DFT results

We ran r2SCAN on a Zn atom (neighbours O at 1.87, 1.90 and 2.05 Å; nearest metal In at 2.78 Å; 2.41 Å from the defect) at an O vacancy holding one H (charge 0; as H on metal; the missing O was bonded to 1 In, 1 Ga and 2 Zn; nearest metals In at 1.6 Å, Zn at 2.3 Å, Zn at 2.4 Å, Ga at 2.4 Å and Ga at 3.5 Å) in amorphous multicomponent oxide with In, Ga and Zn cations in a mole ratio of 1:1:2 (remark: not checked against measurements; a learned potential made the glass; the isotropic part lacks core polarization; this form is never the stable one in HSE06) and found that its ⁶⁷Zn isotropic hyperfine parameter A_iso is 91.0 MHz, its smallest-magnitude principal value of the ⁶⁷Zn hyperfine tensor is 80.0 MHz, its intermediate-magnitude principal component of the zinc-67 hyperfine interaction is 87.0 MHz and its ⁶⁷Zn HFC tensor principal value of greatest magnitude is 106 MHz. We ran r2SCAN on a Zn atom (neighbours O at 1.92, 1.96, 1.99 and 2.10 Å; nearest metal Zn at 2.77 Å; 4.54 Å from the defect) at an O vacancy with one H 3.4 Å away (charge 0; as H on metal; the missing O was bonded to 1 Ga and 3 Zn; the metals nearest to the vacant site are Ga at 1.6 Å, Zn at 1.9 Å, Zn at 2.4 Å, Zn at 2.5 Å and Zn at 3.3 Å) in non-crystalline Ga-Zn oxide of metal composition Ga:Zn = 1:5 (remark: not checked against measurements; a learned potential made the glass; the structure isn't a minimum in HSE06; the isotropic part lacks core polarization; this form is never the stable one in HSE06) and found that its ⁶⁷Zn isotropic hyperfine parameter A_iso is 8.7 MHz, its smallest-magnitude principal value of the ⁶⁷Zn hyperfine tensor is 7.6 MHz, its intermediate-magnitude principal component of the zinc-67 hyperfine interaction is 8.0 MHz and its ⁶⁷Zn HFC tensor principal value of greatest magnitude is 10.7 MHz. When a Zn atom (neighbours O at 1.93, 1.94 and 2.00 Å; H at 1.61 Å; nearest metal Zn at 2.51 Å; 1.61 Å from the defect) at an O vacancy holding one H (charge 0; as H on metal; the missing O was bonded to 1 In and 3 Zn; nearest metals Zn at 1.6 Å, In at 2.1 Å, Zn at 2.1 Å, Zn at 2.1 Å and Zn at 3.1 Å) in non-crystalline In-Zn oxide of metal composition In:Zn = 1:3 is calculated with r2SCAN (remark: not checked against measurements; a learned potential made the glass; it may ionize in a larger cell; the isotropic part lacks core polarization; this form is never the stable one in HSE06), the ⁶⁷Zn isotropic hyperfine parameter A_iso is 20.0 MHz, the smallest-magnitude principal value of the ⁶⁷Zn hyperfine tensor is 16.2 MHz, the intermediate-magnitude principal component of the zinc-67 hyperfine interaction is 18.6 MHz and the ⁶⁷Zn HFC tensor principal value of greatest magnitude is 25.0 MHz. When a Zn atom (neighbours O at 1.88 and 1.89 Å; H at 1.56 Å; nearest metal Zn at 2.93 Å; 1.56 Å from the defect) at an O vacancy with one H 2.5 Å away (charge 0; as H on metal; the missing O was bonded to 1 Ga and 2 Zn; the metals nearest to the vacant site are Ga at 1.7 Å, Zn at 1.8 Å, Zn at 2.2 Å, Ga at 3.5 Å and Zn at 3.6 Å) in low-density amorphous InGaZnO4 (5.24 g/cm³) is calculated with r2SCAN (remark: not checked against measurements; a learned potential made the glass; the isotropic part lacks core polarization; this form is never the stable one in HSE06), the ⁶⁷Zn isotropic hyperfine parameter A_iso is -9.5 MHz, the smallest-magnitude principal value of the ⁶⁷Zn hyperfine tensor is -5.8 MHz, the intermediate-magnitude principal component of the zinc-67 hyperfine interaction is -10.3 MHz and the ⁶⁷Zn HFC tensor principal value of greatest magnitude is -12.4 MHz.